DFT results

Compound	Symmetry	Functional	Remark	Result
arsenic pentafluoride	I4/m, No. 87	r²SCAN+rVV10	-	C11 24.0 GPa; C12 10.8 GPa; C13 10.0 GPa; C33 239 GPa; C44 21.0 GPa; C66 15.6 GPa
LaPdGe3	P2/m	DFT (r2SCAN)	-	density of states at the Fermi level 0.32 per eV per atom
Mg3Ir3Si8	F-43m	DFT (r2SCAN)	-	incompressibility 139 GPa
NaBaFe4As4	Cmmm	DFT (r2SCAN)	-	formation enthalpy -0.50 eV per atom
ZrMnCuSi₂	I-4m2, No. 119	DFT (r2SCAN)	-	formation enthalpy -0.51 eV per atom
TaNi₁₄Sn	P4/mmm, No. 123	DFT (r2SCAN)	-	calculated electronic band gap Eg with SOC included 0.00 eV
La₂Ga₃Si₂	C2/m, No. 12	DFT (r2SCAN)	-	formation enthalpy -0.54 eV per atom
Ag3Au8Zn2	Cmmm	DFT (r2SCAN)	-	principal EFG component Vzz at the Zn site -4.05 ×10²¹ V/m²; zinc electric field gradient (EFG) asymmetry parameter 0.25; unsigned quadrupole coupling constant (QCC) of Zn 11.9 MHz; highest zero-field quadrupole resonance frequency of the Zn nuclei 3.54 MHz
YPdZn₄	Cmcm, No. 63	DFT (r2SCAN)	-	N_4d(EF) of Y in states/(eV·Y atom) 1.16; N_4d(EF) of Pd in states/(eV·Pd atom) 0.14; N_3d(EF) of Zn in states/(eV·Zn atom) 0.009
Ti₃VGa₂C₂	P3m1, No. 156	DFT (r2SCAN)	metallic, and in good metals electrons carry most of the heat	electron thermal conductivity ke at 300 K (WF law) 23 W/m·K; B/G 1.36; speed of longitudinal sound waves 7.42 km s⁻¹; transverse elastic wave velocity vt 4.52 km s⁻¹; mean sound speed 5.00 km s⁻¹; ΘD 631 K; lower limit of lattice thermal conductivity 1.6 W/m·K
La₂PdZrS₅	Cmc2₁, No. 36	DFT (r2SCAN)	-	mean net atomic charge of La from Bader analysis 1.89 e; mean net atomic charge of Pd from Bader analysis -0.04 e; mean net atomic charge of Zr from Bader analysis 2.03 e; mean net atomic charge of S from Bader analysis -1.15 e
Sr₂Pt₃InGa₄	P-4m2, No. 115	DFT (r2SCAN)	-	mean net atomic charge of Sr from Bader analysis 1.42 e; mean net atomic charge of Pt from Bader analysis -1.37 e; mean net atomic charge of In from Bader analysis 0.13 e; mean net atomic charge of Ga from Bader analysis 0.28 e
PdPt₂In₄	R-3m, No. 166	DFT (r2SCAN)	-	atomic volume 21.1 Å³/atom
Cu3Al2	R-3m	DFT (r2SCAN)	-	N_3d(EF) of Cu in states/(eV·Cu atom) 0.048; N_3p(EF) of Al in states/(eV·Al atom) 0.22
ZnP₃O₉	Cc, No. 9	DFT (r2SCAN)	-	NN P–O separation 1.49 angstrom; NN Zn–O separation 2.04 angstrom
Sr₂ScPd₃Sn₄	P-4m2, No. 115	DFT (r2SCAN)	-	C11 96.4 GPa; C12 46.2 GPa; C13 66.0 GPa; C33 102 GPa; C44 23.7 GPa; C66 24.2 GPa
La₂NiIr	P2₁/m, No. 11	DFT (r2SCAN)	-	intensity reflection coefficient at 450 nm 54 %; intensity reflection coefficient at 550 nm 58 %; intensity reflection coefficient at 633 nm 59 %; intensity reflection coefficient at 650 nm 59 %
LaYCo₂	Pmc2₁, No. 26	DFT (r2SCAN)	-	logarithmic derivative of the magnetic moment with respect to volume 0.77; K 38.6 GPa
La₃GdZr₄O₁₄	R-3m, No. 166	hybrid DFT (HSE06)	-	calculated direct band gap 5.35 eV
NaBiO₂	P2/c, No. 13	DFT (r2SCAN)	-	E_hull 0.0 meV per atom; cohesive energy per atom 3.73 eV per atom; density ρ 7.02 g/cm³; formation energy E_f calculated with spin–orbit coupling (SOC) -1.380 eV per atom
Ca₂RhZn₂	Immm, No. 71	DFT (r2SCAN)	-	hyperbolic bandwidth 0.07 eV; mean ε2 over 800–2500 nm (interband only, no Drude term) 26
LiSr₃RuO₆	R-3c, No. 167	DFT (r2SCAN)	-	C11 201 GPa; C12 80.0 GPa; C13 52.5 GPa; C33 183 GPa; C44 46.9 GPa; C14 -4.0 GPa
LiAc₃Mn₂O₉	P-3m1, No. 164	r²SCAN+U	-	in-plane (ab) hole effective mass 3.2 m_0; mh* along c 3.1 m_0
YCuGa3	I-4m2	DFT (r2SCAN)	-	C11 165 GPa; C12 50.5 GPa; C13 63.0 GPa; C33 178 GPa; C44 52.0 GPa; C66 50.9 GPa